| Crystal | Symmetry | Case | Method | Result |
|---|---|---|---|---|
| Sr2ZrTi(BO3)4 | R-3, rhombohedral | - | DD-RSH-CAM with spin-orbit coupling | computed difference between the lowest direct and fundamental band gaps (E_dir − E_g) in DD-RSH-CAM 0.11 eV |
| Y2HfN3 | Immm, orthorhombic | - | DFT-r2SCAN | bulk modulus B 203 GPa |
| BaCu2 (10-12) | P6/mmm, hexagonal | - | r²SCAN+rVV10 | surface energy γ 0.89 J/m² |
| CdGa6As4Se4 | F-43m, cubic | - | r²SCAN+rVV10 | bulk modulus B 59 GPa |
| Li2BeGeS4 | I-4, tetragonal | - | DFT-r2SCAN | shear modulus of elasticity 27 GPa; elastic modulus (E) 69 GPa |
| Sr2Ca2As2O | I4/mmm | - | DFT-r2SCAN | density ρ 4.07 g cm⁻³; ΔE vs. competing phases -78 meV/atom; cohesive energy (E_coh) 4.32 eV per atom |
| Au3Hg (015) | Pmma, orthorhombic | - | DFT-r2SCAN | surface energy γ 0.62 J/m² |
| MgHgZn2Se4 | I-42m, tetragonal | - | strained cells' levels (r²SCAN, without spin-orbit coupling) | hole deformation potential 1.3 eV |
| SbTeSe | C2/m | - | r²SCAN with spin-orbit coupling | E_inv (r2SCAN, negative for inverted bands) 0.34 eV |
| LiMo3N4 | R3m | - | DFT-r2SCAN | ω_ln 36.9 meV; clean-limit London penetration depth (r2SCAN) 89 nm; intrinsic coherence length ξ_0 from r²SCAN 32 nm; relative spread of the superconducting gap Δ_k across the Fermi surface in r2SCAN 58 %; λ_ep⟨(ħω)²⟩ with the r²SCAN functional 1367 meV² |
| Na6Mg3CrSi2O12 | P1 | - | r²SCAN+U, with HSE06's ε∞ | g_33,max 191.8 mV m/N; maximum thickness-extensional electromechanical coupling k_t² 11.0 %; highest piezoelectric coupling k² for thickness-shear vibration 20.2 %; maximum energy harvesting figure of merit e31,f²/ε 15.8 GPa |
| CrVON | Pmm2 | - | DFT-HSE06 | computed E_g^dir 0.76 eV |
| Hf3NbB2BiS | P3m1, trigonal | - | DFT-r2SCAN | shear modulus of elasticity 81 GPa; elastic modulus (E) 202 GPa |
| FeWO3N | P-1, triclinic | - | r²SCAN+U | maximum magnetic moment on an individual atom 3.95 Bohr magnetons; μ_0M 0.00 T; magnetic energy difference ΔE = E_other − E_FM (lowest-energy other order) -32 meV per magnetic atom |
| AgCdZnAlTe4 | I-4, tetragonal | carriers: electrons | full matrix elements in PBEsol, on HSE06's bands | mobility of electrons from a full-matrix-element calculation 1100 cm² V⁻¹ s⁻¹ |
| HgCd2PoTe2 | P3m1, trigonal | - | r²SCAN+rVV10 | density ρ 6.91 g cm⁻³; ΔE vs. competing phases 38 meV/atom; cohesive energy (E_coh) 2.13 eV per atom; electronic density of states at the Fermi level N(E_F) 0.00 per eV per atom |
| In4GeAs3 | I-42m, tetragonal | - | r²SCAN+rVV10 | net spin moment 0.00 μ_B/atom |
| Ba5C24F8 | P3, trigonal | - | DFT-r2SCAN | density ρ 3.80 g cm⁻³; ΔE vs. competing phases 22 meV/atom; cohesive energy (E_coh) 6.77 eV per atom; electronic density of states at the Fermi level N(E_F) 0.06 per eV per atom |
| K15NaNi8O16 | Cm, monoclinic | - | r²SCAN+U | density ρ 2.87 g cm⁻³; ΔE vs. competing phases 11 meV/atom |
| CuBS2 | Cc, monoclinic | - | DFT-r2SCAN | volume per atom 16.8 Å3/atom |
| PrEu2TaO6 | P21/c, monoclinic | - | DFT-HSE06 | formation enthalpy -3.14 eV per atom |
| TiWRe2 | R-3m | - | DFT-PBEsol | formation enthalpy -0.30 eV per atom |
| HfCdZn4 | F-43m, cubic | NSP calculation | DFT-r2SCAN | computed band gap 0.00 eV |
| AcNbO4 | P21/c, monoclinic | - | DFT-HSE06 | computed band gap 5.81 eV |
| NbMo (221) | Pm-3m, cubic | - | DFT-r2SCAN | electron work function 3.99 eV |
| Li4ON2 | Imm2, orthorhombic | - | r²SCAN with the coupling to phonons | r2SCAN Sommerfeld coefficient 1.54 mJ/(mol K²) |
| Sc2TcCo | Fm-3m | (210) surface | r²SCAN+rVV10 | electron work function 3.44 eV |
| CoGa3 | P42/mnm, tetragonal | - | DFT-r2SCAN | shear modulus of elasticity 71 GPa; elastic modulus (E) 176 GPa |
| Mg2IrTcO6 | P-1, triclinic | - | DFT-r2SCAN | volume per atom 10.5 Å3/atom |
| KNa3Si8 | P6/mmm | - | DFT-r2SCAN | density ρ 2.05 g cm⁻³; ΔE vs. competing phases 155 meV/atom; cohesive energy (E_coh) 3.36 eV per atom; electronic density of states at the Fermi level N(E_F) 0.40 per eV per atom |
| Rb8Ge4Sb4O3S13I4 | P1 | - | r²SCAN+rVV10 | shear modulus of elasticity 6 GPa; elastic modulus (E) 17 GPa |
| CuAlO2 | I-42d, tetragonal | - | DFT-r2SCAN | net spin moment 0.00 μ_B/atom |